Computed values

1. InGaZnO4 (R3m) with Sc on 6.25% of the Zn sites (7.7×10²⁰ cm⁻³), crystal with Ga and Zn in separate layers, periodic array of neutral dopants, at the undoped r2SCAN lattice, no spin-orbit coupling: TASK on r²SCAN geometries (remark: the same calculation in HSE06 missed its lab check) computed change in the band gap (undoped host with as many electrons in jellium) -0.023 eV, rise of the absorption edge (undoped host with as many electrons in jellium) 0.906 eV, optical effective mass (undoped host with as many electrons in jellium) 0.399 m_e, unscreened plasma energy (undoped host with as many electrons in jellium) 1.63 eV
2. ZnO (P63mc) with V on 1.39% of the Zn sites (5.9×10²⁰ cm⁻³), periodic array of neutral dopants, at the undoped r2SCAN lattice, no spin-orbit coupling: LAK on r²SCAN geometries (remark: the same calculation in HSE06 missed its lab check) computed change in the band gap (undoped host with as many electrons in jellium) -0.004 eV, rise of the absorption edge (undoped host with as many electrons in jellium) 0.920 eV, optical effective mass (undoped host with as many electrons in jellium) 0.398 m_e, unscreened plasma energy (undoped host with as many electrons in jellium) 1.43 eV
3. heavily arsenic-doped ZnTe (F-43m, 1.1×10²¹ dopant atoms/cm³ on 6.25% of the tellurium sites), non-SOC calculation, ordered array of charge-neutral dopants, undoped r2SCAN+rVV10 cell parameters: TASK on r²SCAN geometries (remark: the same calculation in HSE06 missed its lab check) computed change in the band gap (undoped host with as many holes in jellium) 0.024 eV, rise of the absorption edge (undoped host with as many holes in jellium) 0.474 eV, optical effective mass (undoped host with as many holes in jellium) 0.542 m_e, unscreened plasma energy (undoped host with as many holes in jellium) 1.68 eV
4. cubic SrTiO3 (Pm-3m) with Cl on 4.17% of the O sites (2.1×10²¹ cm⁻³), periodic array of neutral dopants, at the undoped r2SCAN lattice, no spin-orbit coupling: TASK on r²SCAN geometries (remark: the same calculation in HSE06 missed its lab check; forms that distort the whole host were lower) computed change in the band gap (undoped host with as many electrons in jellium) 0.203 eV, optical effective mass (undoped host with as many electrons in jellium) 0.807 m_e, unscreened plasma energy (undoped host with as many electrons in jellium) 1.89 eV
5. 2H-MoTe2 (P63/mmc) with a substitutional Ta_Mo density of 2.6×10²⁰ cm⁻³ (2% of the Mo sublattice), layered bulk, neutral dopants in a periodic supercell, undoped r2SCAN+rVV10 lattice parameters, without SOC: LAK on r²SCAN+rVV10 geometries (remark: the same calculation in HSE06 missed its lab check) computed change in the band gap (undoped host with as many holes in jellium) 0.000 eV
6. AlAs (F-43m) with Mg on 3.12% of the Al sites (6.8×10²⁰ cm⁻³), periodic array of neutral dopants, at the undoped r2SCAN lattice, no spin-orbit coupling: r2SCAN meta-GGA (remark: the same calculation in HSE06 missed its lab check) computed change in the band gap (undoped host with as many holes in jellium) 0.025 eV, optical effective mass (undoped host with as many holes in jellium) 0.554 m_e, unscreened plasma energy (undoped host with as many holes in jellium) 1.30 eV